rev-vdW-DF2 gives Al(N(CH3)2)(C2H5)2* on D0₂₃-ZrAl3(110) (Al-terminated) (remark: some starts fell apart, so it may be short-lived) a ΔE_ZPE upon adsorption of 0.02 eV, a net charge of the adsorbed species by Bader analysis of -1.09 e, a ΔWF on adsorption, 1.47 nm² per adsorbate of -0.53 eV and a maximum harmonic vibrational wavenumber of the adsorbate of 3013 cm-1.